First-principles data

Task: estimate the PBE result for a substitutional fluorine impurity at the oxygen site (next to 3 Sn) in ordered Sn₀.₇₅Si₀.₂₅O₂ (No. 148) (site fraction 1/16).
Answer: lattice constant a 7.198 Å, lattice constant c 8.949 Å, average of the 3 shortest interatomic distances from the doping site 2.233 Å and relative variation of the volume per atom 7.052 %

Q: What does PBE give for a neutral scandium vacancy defect in CsScBr₂Cl (No. 65) ((110) biaxial strain ε = +2.25%, 30-atom cell, relative to the pure elements) (remark: doubtful: it includes the strain energy of another functional's geometry)?
A: The E_form is -1.15 eV.

Q: What does PBEsol give for In₂Al₂Ga₄As₅N₃ (No. 6)?
A: The DOS within ~0.4 eV of EF is 0.094 states/eV per atom and the In₂Ga₆As₅N₃–In₂Al₆As₅N₃ mixing energy (Pm endmembers as reference) is 20.94 meV/atom.

Task: estimate the PET-OMAD-S (machine-learned potential) result for In₂AlGaSb₄ (No. 6).
Answer: average volume per atom 31.6 Å^3/atom

Task: estimate the PBEsol result for a (0001)-oriented surface of Rh₃Si₂ (No. 164) (5.0 Å thick film).
Answer: DOS within ~0.2 eV of EF 0.572 states/eV per atom

Q: What does PBEsol give for the (0001) surface of W4Mo (R-3m) (9.1 Å film)?
A: The DOS within ~0.2 eV of EF is 0.719 states/eV per atom.

Q: What does MACE-MPA-0 (machine-learned potential) give for a (112̄0)-oriented surface of InGaPSb (No. 160) (8.6 Å thick film)?
A: The surface energy γ is 0.26 J/m².

Q: What does r2SCAN give for a substitutional gallium impurity at the silicon site (site 2 of 3) in Ti₄AlSi₃ (No. 6) (8.33% Ga substitution)?
A: The DOS within ~0.4 eV of EF is 0.509 states/eV per atom.

Task: estimate the r2SCAN result for FeB-type LaSi (Pnma).
Answer: DOS within ~0.2 eV of EF 0.780 states/eV per atom

Task: estimate the PBE result for a (110)-oriented surface of MnCoCuAl (No. 99) (6.3 Å thick film) (remark: not the ground state).
Answer: E_vac − EF 4.58 eV

Task: estimate the EAM (force field) result for the (110) surface of Al (Fm-3m) (7.1 Å film).
Answer: surface energy γ 1.04 J/m²
When Al (Fm-3m) is measured, the mean surface energy is 1.08 J/m² (at the melting point).

Q: What does PBE give for the (10-11) surface of alpha-Al2O3 (R-3c) (4.0 Å film)?
A: The surface energy γ is 1.87 J/m².
Measurements on Al2O3 (R-3c) find a mean surface energy of 1 J/m² (from equilibrium with liquid nickel, sessile drop).

Task: estimate the PBE+D3 result for ordered Sn₀.₅Ge₀.₅O₂ (No. 109) (remark: doubtful: it includes the strain energy of another functional's geometry).
Answer: heat of formation -1.50 eV/atom

Q: What does MACE-MPA-0 (machine-learned potential) give for a neutral silicon vacancy defect (next to 4 Si) in ordered Si₀.₅Ge₀.₅ (No. 156) (in the germanium-rich limit, using a cell of 32 atoms)?
A: The E_form is 2.87 eV.

Task: estimate the PBE result for a neutral Ta vacancy (site 2 of 2) in LuYTa2O8 (P2) (24-atom cell).
Answer: average outward displacement of the defect's nearest neighbors 0.380 Å and greatest distance moved by any host atom 0.978 Å

Q: What does r2SCAN give for a (100)-oriented surface of ThGaSi (No. 119) (4.2 Å thick film)?
A: The mean distance to the closest neighbouring atom is 2.625 Å, the separation of the film's two opposite outermost atomic planes is 2.896 Å and the shortest nearest-neighbor distance is 2.398 Å.